{"compound": "Ti5Si3", "space_group": "P63/mcm", "system": "Os migration by the interstitial mechanism", "method": "r2SCAN", "m_Os at the TS [μ_B]": 0, "V_rel (saddle point) [Å^3]": 16.9, "shortest Os-Ti interatomic distance at the saddle point [Å]": 2.38, "shortest Os-Si interatomic distance at the saddle point [Å]": 2.97}
{"compound": "cubic RuTi", "space_group": "Pm-3m", "system": "iridium substituting for ruthenium (Ir_Ru), rich limits set by the pure elements or spontaneous vacancies, ignoring other compounds", "method": "optB86b-vdW on r2SCAN geometries", "remark": "not checked against measurements", "solution energy of Ir under Ru-rich conditions, relative to bulk Ir [eV]": -0.41, "solution energy of Ir under Ti-rich conditions, relative to bulk Ir [eV]": -1.94}
{"compound": "the second transition state in the aqueous cleavage of the Ge-Ge bond of Ge(OH)F2-GeH3 (a cluster model of germanium) by water", "system": "3 further explicit waters, in pure water, associative path; at this point: Ge-Ge breaks", "method": "B3LYP-D4/C-PCM", "distance between the central Ge and the leaving Ge [Å]": 3.667, "imaginary frequency magnitude [cm^-1]": 40}
{"compound": "Hg-doped GaN (P63mc, 6.25% of Ga sites substituted, 2.7×10²¹ cm⁻³)", "system": "periodic array of neutral dopants, at the undoped r2SCAN lattice, no spin-orbit coupling", "method": "TASK on r2SCAN geometries", "remark": "not checked against measurements; the valence band edge is ill-defined", "calculated mean energy of the second-lowest minority-spin in-gap impurity band relative to the VBM [eV]": 0.62, "calculated onset of the second-lowest minority-spin impurity band within the bandgap above E_VBM [eV]": 0.22, "calculated top of the second-lowest in-gap impurity band (minority spin) vs. VBM [eV]": 0.89, "filling of the second-lowest minority-spin dopant-induced band in the gap [%]": 16, "percentage of the second-lowest minority-spin in-gap impurity band on Hg [%]": 19, "weight of the second-lowest minority-spin in-gap impurity band on the atoms neighboring Hg [%]": 63}